1. α-alumina (R-3c), Cl–vacancy defect pair (ClO–VAl): PBE0 (remark: Cl_O–v_Al(+2) can rearrange into a lower defect; Cl_O–v_Al can rearrange into a lower defect; the host may rearrange around v_Al(+1); v_Al can rearrange into a lower defect) pair binding energy (> 0 is attractive) for Cl_O^• + Va_Al^• -> (Cl_O–Va_Al)^•• 2.80 eV
2. m-zirconia, Ga–vacancy defect pair (GaZr–VO): HSE06 pair binding energy (> 0 is attractive) for Ga_Zr^× + Va_O^•• -> (Ga_Zr–Va_O)^•• 0.89 eV, pair binding energy (> 0 is attractive) for Ga_Zr′ + Va_O^•• -> (Ga_Zr–Va_O)^• 1.20 eV, pair binding energy (> 0 is attractive) for Ga_Zr′ + Va_O^× -> (Ga_Zr–Va_O)′ 1.41 eV, pair binding energy (> 0 is attractive) for Ga_Zr′ + Va_O′ -> (Ga_Zr–Va_O)′′ 1.33 eV, pair binding energy (> 0 is attractive) for Ga_Zr′ + Va_O′ + e⁻ -> (Ga_Zr–Va_O)′′′ 1.37 eV
3. Sr3YCoO6 (strontium yttrium cobalt oxide) (R-3c), (01-12) slab, terminated by half a layer of Co over O: r2SCAN+U filled surface-state level above Ev 0.17 eV, unoccupied surface-state depth (Ec − Ess) 1.65 eV, isotropic part of the surface stress tensor (positive for tension) -1.1 N/m
4. ferroelectric orthorhombic hafnium oxide, Mg–Ti defect pair (MgHf–TiHf): HSE06 (3−/2−) defect level above the top of the valence band 4.21 eV, (3−/2−) defect level below the bottom of the conduction band 1.88 eV
5. BeZnGe2As4(110) (I-4), terminated by BeGeAs2 over As, from the bulk band edges: r²SCAN ionization potential 5.18 eV
6. MgSe2 (magnesium selenide) (Pnnm), (001) slab, terminated by half a layer of MgSe2 over MgSe2, from the bulk band edges: r²SCAN EA 4.01 eV
7. Bi4Ta2O11 (P-1), interstitial O, in the growth that favours it most: r2SCAN with HSE06 band edges (remark: further charges may be stable) formation energy (EF = Eg/2) 0.52 eV
8. Ba6IrN (barium iridium nitride) (C2/m): r2SCAN+rVV10 monolayer thickness t (top to bottom atomic plane) 3.88 angstrom, repeat distance per layer in the bulk 6.82 angstrom, min. interlayer contact length 4.71 angstrom
9. In3AlAs4 (indium aluminum arsenide) (P-43m), Cr substituting for In (CrIn), in the growth that favours it most: r2SCAN+rVV10 with HSE06 band edges formation energy (EF = Eg/2) 1.46 eV
10. AgCoTe4 (silver cobalt telluride) (C2/m), (20-1) slab, terminated by Te over Ag: r2SCAN+rVV10 work function 4.83 eV
11. Ca5Ga6O14 (calcium gallium oxide) (Cmc2_1), small electron polaron: r²SCAN (remark: no self-trapped carrier was found) trapping energy 0.00 eV
12. InGa2N3 (indium gallium nitride) (Cmc2_1), (310) slab, terminated by InGa2N2 over N: r²SCAN outward displacement of the outermost Ga atoms relative to the slab centre -0.32 angstrom, outward displacement of the outermost In atoms relative to the slab centre -0.12 angstrom, outward displacement of the outermost N atoms relative to the slab centre -0.01 angstrom
13. K2ZnSb(SH)S3 (P-1), vacant Sb site (VSb): r2SCAN with HSE06 band edges (remark: further charges may be stable) (1+/2+) defect level above the top of the valence band 0.04 eV, (1+/2+) defect level below the bottom of the conduction band 3.65 eV, (1−/1+) defect level above the top of the valence band 2.05 eV, (1−/1+) defect level below the bottom of the conduction band 1.64 eV, (3−/1−) defect level above the top of the valence band 2.10 eV, (3−/1−) defect level below the bottom of the conduction band 1.59 eV
14. RhBi2 (C2/m): r2SCAN+rVV10 bandgap calculated with spin–orbit coupling (SOC) 0.00 eV; vs measured: RhBi2 (phase not stated): band gap = 0 eV (a metal, no gap)
15. Ba4SrSn5O15 (barium strontium tin oxide) (P4/mmm), (102) slab, terminated by SnO2 over BaO, SnO2, BaO, SnO2, BaO, SnO2 and BaO, from the bulk band edges: HSE06 ionization potential 6.08 eV
16. Cu3PSe3S (Cm), Mg substituting for Cu (MgCu), site 2a at 0 0 0: r2SCAN with HSE06 band edges (remark: further charges may be stable) (0/1+) defect level above the top of the valence band 1.09 eV, (0/1+) defect level below the bottom of the conduction band 0.03 eV